Computed values

[r²SCAN] Na4P2S6 (C2/m): shear modulus = 14.2 GPa, Young's modulus = 35.5 GPa, Poisson ratio = 0.25, density = 2.11 g/cm³, hydrostatic bulk modulus = 23.2 GPa, universal anisotropy index = 0.50
[r²SCAN] Ba2Gd2O13Si4 (C2/c): elastic constant (C11) = 174 GPa, elastic constant (C12) = 49.7 GPa, elastic constant (C13) = 58.2 GPa, elastic constant (C22) = 137 GPa, elastic constant (C23) = 70.3 GPa, elastic constant (C33) = 149 GPa